Simulation summary

| Compound | Symmetry | System | Theory | Remark | Result |
|---|---|---|---|---|---|
| rocksalt MgO | - | Zn atom occupying a Mg lattice site (Zn_Mg), net magnetization 1 μB (q = +1), 0 μB (q = 0) | r2SCAN meta-GGA | one charge would lose its carrier to a band; such values missed their lab check | effective phonon energy (charge +1, along the +1/0 configuration coordinate) 40 meV; relaxation energy (charge 0, from the geometry of charge +1) 0.57 eV; Huang Rhys factor (charge 0, from the geometry of charge +1) 7.1; effective phonon energy (charge 0, along the +1/0 configuration coordinate) 64 meV; emission width at 0 K (electron capture at charge +1) 0.54 eV |
| subsurface interstitial O under the Mo/Si-terminated tetragonal MoSi2(110) surface | - | 1.9 O atoms/nm², most stable site up to 2.15 Å deep | rev-vdW-DF2 | a host atom moved far off its site | height of O above the clean surface's top atoms -0.21 Å; distance from O to the nearest Si 1.75 Å; distance from O to the nearest Mo 2.19 Å; Bader charge of O -1.31 e |
| amorphous phase of In-Ga-Zn-O with 10:1:1 cation stoichiometry | - | O atom (neighbours In at 2.13 Å (which has 4 O), In at 2.21 Å (5 O), In at 2.38 Å (6 O), In at 2.40 Å (5 O); 2.5 Å from the defect) at an O vacancy (charge +2; the missing O was bonded to 4 In; nearest metals In at 2.3 Å, In at 2.5 Å, In at 2.5 Å, In at 3.1 Å and In at 3.6 Å), broadening = 1 eV, energy calibrated to expt. ZnO peak | r2SCAN with a full core hole | not checked against measurements; a learned potential made the glass | peak cross-section of the O K-edge absorption (1st of 3 peaks) 1.06 Mb; peak cross-section of the O K-edge absorption (2nd of 3 peaks) 0.87 Mb; peak cross-section of the O K-edge absorption (3rd of 3 peaks) 0.76 Mb |
| amorphous phase of Al2SiO5 | - | reaction Si-O + H2 → Si-H + H-O of one molecule with one Si-O bond, single typical site, bond length 1.62 Å, target Si coordination: 5 O, leaving O coordination: 1 Si and 2 Al, angles to the bond at O: 93°, 132° | PBE0-D3(BJ) on r2SCAN+rVV10 geometries | a learned potential made the glass | calculated gap of the cell at Γ (before the molecule comes) 6.62 eV; calculated gap of the cell at Γ (with the molecule beside it, before it reacts) 6.69 eV |
| pristine ruthenium (0001) substrate | - | C atom (bonded to 3 H and Hf, and to 3 Ru of the surface) of intact adsorbed HfCp2Me2, 0.99 nm⁻² coverage | r2SCAN ΔSCF on r2SCAN+rVV10 geometries | not checked against measurements; partly dissociated, with a bond stretched by over 18% | core-level C 1s binding-energy shift (relative to C bonded to 3 H and Hf in gaseous HfCp2Me2, after adding the adsorbate-free surface's work function) 1.50 eV; initial-state part of the C 1s shift (relative to C bonded to 3 H and Hf in gaseous HfCp2Me2, after adding the adsorbate-free surface's work function) 4.38 eV; final-state (screening) part of the C 1s shift (relative to C bonded to 3 H and Hf in gaseous HfCp2Me2, after adding the adsorbate-free surface's work function) -2.88 eV |
| cluster of 2 Pd atoms on α-cristobalite SiO2(101) with 4.9 surface F per nm² | - | minimum-energy configuration found, non-reacted with the surface | r2SCAN+rVV10 | this method missed its lab check | binding energy per atom against free atoms (positive if bound) 1.31 eV |
| first intermediate in the aqueous cleavage of the Ge-O bond of Ge(OH)F2-OSiH3 (a cluster model of SiGe's oxide) by HCl | - | 3 further explicit waters, etchant at 1 mol/L, its parts already together, associative path; at this point: adduct | B3LYP-D4/C-PCM | - | Ge-O distance (bond to the leaving group) 1.798 Å; Ge-Cl distance (new bond) 2.192 Å; angle between the new bond and the bond to the leaving group 119 degrees |
| amorphous In2O3 | - | O atom (bonded to 4 In; 2.76 Å from the defect) at an O vacancy holding two H (charge 0; as two H on metals; the missing O was bonded to 4 In; nearest metals In at 2.0 Å, In at 2.2 Å, In at 2.3 Å, In at 2.4 Å and In at 3.3 Å) | r2SCAN meta-GGA | not checked against measurements; a learned potential made the glass; with the core hole its sign may differ | initial-state O 1s binding-energy shift (relative to its element's mean in the defect-free film) -0.07 eV; initial-state O 1s binding-energy shift (relative to the same atom without the defect) 0.07 eV |
| O vacancy near the amorphous Y2O3/amorphous SiO2 interface | - | 0.7 Å into the amorphous Y2O3 from interface 1, total charge 0, reaction: the O vacancy + H2 → 2 H on its cations | r2SCAN + harmonic transition-state theory | one path at one site in one model; the H2 is bound to the site; only H's modes are counted; no tunnelling; not checked against measurements | kinetic isotope effect on the reverse rate, hydrogen over deuterium (at 125 °C) 1.6; kinetic isotope effect on the reverse rate, hydrogen over deuterium (at 400 °C) 1.5 |
| MgZnO2 (Pmc21) with Nb on 12.5% of the Zn sites (2.6×10²¹ cm⁻³) | - | ordered alloy, periodic array of neutral dopants, at the undoped r2SCAN lattice, site symmetry m, no spin-orbit coupling | LAK on r2SCAN geometries | not checked against measurements; the host is distorted throughout the cell; another form is close in energy, and other methods may prefer it; one dopant per cell can't show mixed charge states | number of free carriers per dopant in the host's bands 0.00 |
| W | Im-3m | ordered alloy with Y on 1 of 16 W sites, neutral W15Y cell of symmetry Pm-3m, in tension along [100], other stresses relaxed | r2SCAN meta-GGA | - | transverse strain (along [010], at 1% tensile strain) -0.3 %; transverse strain (along [010], at 2.5% tensile strain) -0.7 %; transverse strain (along [010], at 5% tensile strain) -1.3 %; transverse strain (along [010], at 7.5% tensile strain) -2.0 %; transverse strain (along [010], at 10% tensile strain) -2.7 %; transverse strain (along [010], at 12.5% tensile strain) -3.5 % |
| HfO2 | No. 29 | Al-Y pair (Al_Hf–Y_Hf), charge -1, spin 1/2, about C1 symmetry, nucleus: Al with 6 O at 1.90 to 2.04 Å, part of the defect, 1.9 Å from the atom with the most spin | HSE06 hybrid DFT | this charge is never the stable one; the electron may be partly the host's own; the isotropic part lacks core polarization | isotropic ²⁷Al hyperfine coupling a -30.3 MHz; axial ²⁷Al hyperfine coupling b (A∥ = a + 2b) 0.92 MHz |
| beta-Ga2O3 | - | C atom occupying an O lattice site (C_O), O site of threefold coordination with two tetrahedrally coordinated Ga neighbors, -1 charge state, 1 unpaired e⁻, without free-carrier scattering, defect density 1×10^20 cm^-3 | HSE06 (partly with r2SCAN force constants) + T-matrix and Boltzmann transport | the same calculation in r2SCAN missed its lab check on dopants that give free carriers; the defect's scattering is probably a little low; leaves out scattering by the defect's spin or reorientation; the longest shear waves are probably too slow | mean phonon-defect scattering rate (1 THz) 0.086 ns⁻¹ |
| the gas-phase ion-pair formation e⁻ + Sc(SMe)3 → Sc(SMe)2⁺ + SMe⁻ + e⁻ | - | - | r2SCAN-D4//ωB97X-D3(BJ) | not checked against measurements | thermochemical threshold energy at 0 K 7.97 eV |
| low-density amorphous InGaZnO4 (4.75 g/cm³) | - | O atom (bonded to 1 In, 1 Ga and 1 Zn; 3.31 Å from the defect) at an O vacancy with one H 4.3 Å away (charge +1; as H on metal; the missing O was bonded to 2 In and 1 Ga; the metals nearest to the vacant site are Ga at 1.9 Å, In at 2.4 Å, In at 2.9 Å, Zn at 3.3 Å and Zn at 4.0 Å) | r2SCAN meta-GGA | such values missed their lab check; a learned potential made the glass | quadrupole coupling C_Q of ¹⁷O 5.75 MHz; field-gradient asymmetry η 0.82 |
| tetragonal SrTiO3 | - | Ru atom occupying a Ti lattice site (Ru_Ti), charge 0, spin 1, about C1 symmetry, nucleus: Ru with 6 O at 1.90 to 2.01 Å, part of the defect and with the most spin | HSE06 hybrid DFT | transition-metal guests' couplings missed their lab check; some of the distortion may be the host's own; the orbital term is left out, and may be large | isotropic ¹⁰¹Ru hyperfine coupling a 72.6 MHz; axial ¹⁰¹Ru hyperfine coupling b (A∥ = a + 2b) -17.9 MHz |
| luzonite-type Ga0.75Al0.25As | - | Ta atom occupying a Ga lattice site (Ta_Ga), ordered structure, atoms exchanged with the bulk elements | r2SCAN with HSE06 band edges | not checked against measurements | formation energy with Fermi level in mid gap 2.32 eV; most stable charge with Fermi level in mid gap 0.00 e |
| zincblende SiC | - | C self-interstitial (C_i), net magnetization 1 μB (q = +1), 2 μB (q = 0) | HSE06 hybrid DFT | the spin is unsure | transition level above valence band (+1/0) 1.74 eV; transition level below conduction band (+1/0) 0.49 eV |
| Si0.5Ge0.5(100)-(2×1), with one H on each dimer atom | - | etch step (*GeH)(*Si)2SiH + F2(g) → (*GeH)(*Si)SiHF + *SiF (F2 breaking the Si-Si back bond), at the Si that starts bonded to H at 1.49, Si at 2.35, Si at 2.36 and Ge at 2.46 Å, whose 2.36 Å bond breaks, 1.22 nm² cell | RPBE//r2SCAN+rVV10 | not checked against measurements; one random arrangement of the alloy | reaction energy (from the separated reactants to the product) -6.16 eV |
| NbAl3 | No. 139 | vacancy-mediated Mg diffusion, Al-site substitutional–vacancy pair, vacancy also on the Al site | PBEsol on r2SCAN geometries | the same calculation in r2SCAN missed its lab check | activation energy of diffusion at a fixed vacancy concentration 1.01 eV |
| single-atom Al adsorbate on the Se face of unsupported Janus 2H MoSSe monolayer | - | - | HSE06 hybrid DFT | such sites, shapes and spins missed their lab check | height of the Al atom above the sheet's outer atomic plane (charge 0) 1.97 Å; Bader charge of the Al atom (charge 0) 0.83 e; distance from the Al atom to its nearest neighbour, Se (charge -1) 2.61 Å; height of the Al atom above the sheet's outer atomic plane (charge -1) 1.91 Å; Bader charge of the Al atom (charge -1) 0.81 e |
| gaseous SO3 | - | name: sulfur trioxide | binary-encounter-Bethe (BEB) theory on G0W0 levels//ωB97X-D3(BJ) | not checked against measurements | total electron-impact ionization cross section at 15 eV 0.125 Å²; total electron-impact ionization cross section at 20 eV 1.11 Å²; total electron-impact ionization cross section at 30 eV 3.21 Å²; total electron-impact ionization cross section at 50 eV 5.41 Å²; total electron-impact ionization cross section at 70 eV 6.25 Å²; total electron-impact ionization cross section at 100 eV 6.53 Å² |
| In-Zn-O in the amorphous phase (In:Zn at. ratio 2:1) | - | In atom (bonded to 5 O; 3.92 Å from the defect) at an O vacancy holding one H (charge +1; as H on metal; the missing O was bonded to 2 In and 2 Zn; nearest metals Zn at 2.2 Å, Zn at 2.3 Å, In at 2.3 Å, In at 2.6 Å and In at 3.0 Å) | LAK on r2SCAN geometries | such values missed their lab check, which had only other elements; a learned potential made the glass | quadrupole coupling C_Q of ¹¹⁵In -259 MHz |
| tetragonal P42/nmc HfO2 with La substituting 6.25% of the cation sites and charge-compensating vacancies on 1.56% of the O sites | - | lattice-matched to the polar phase's (001) plane under 0% biaxial strain, own minimum-energy orientation, cation disorder from a single Hf30La2O63 SQS | r2SCAN+rVV10 | this method missed its lab check; the tetragonal cell is distorted, and is tetragonal only on average | energy relative to the polar Pca21 film 57.0 meV per formula unit |